We ran DFT-PBE on La4Y2O9 in #146 (+1% (0001) biaxial strain, out-of-plane dimension fixed) (remark: doubtful) and found that its hole mass (harmonic mean over directions) is 3.122 m_e. We ran AM05 on LaBiAl2O6 in #155 and found that its hole mass (harmonic mean over directions) is 1.851 m_e.